According to LC-ωPBE-D3(BJ)/SMD//B3LYP-D4, HF₂⁻ attack on cluster-modeled low-k organosilicate (Si(CH₃)(OH)₂-OSiH₃) in water with Si-O bond rupture (2 further explicit waters, etchant at 1 mol/L, associative path) (remark: this method missed its lab check) has a ΔG of the reactant complex vs. separated reactants (25 °C) of 15.6 kJ mol⁻¹, a Gibbs free energy change at 25 °C from the separated reactants to transition state 1 (Si-F bond-forming step) of 61.9 kJ mol⁻¹, a free energy of the adduct intermediate relative to the isolated reactants at 25 °C of 49.5 kJ mol⁻¹, a ΔG(TS2, Si–O cleavage + H transfer) vs. separated reactants at 25 °C of 57.9 kJ mol⁻¹ and a free energy of the product complex with respect to the isolated reactants at 25 °C of 15.0 kJ mol⁻¹.
At the transition-state theory on HSE06-D3(BJ)//r2SCAN+rVV10 with a CCSD(T) cluster correction level, the etch step (*O)3Si(OH) + H2O(g) + H2O(g) → (*O)2Si(OH)2 + *OH + H2O(g) (H2O breaking the Si-O back bond, with a second H2O as the proton's relay) on α-cristobalite SiO₂(101) with 4.9 NH₂ per nm² (1.63 nm² cell) (remark: r2SCAN+rVV10 missed its lab check on barriers; a lower path may exist; the surface is metastable, as it has a lower form) shows a log₁₀[k(25 °C)/s⁻¹] for reaction from the adsorbed complex of -19.5, a log₁₀[k(250 °C)/s⁻¹] for reaction from the adsorbed complex of -6.2 and a log₁₀[k(600 °C)/s⁻¹] for reaction from the adsorbed complex of 0.8.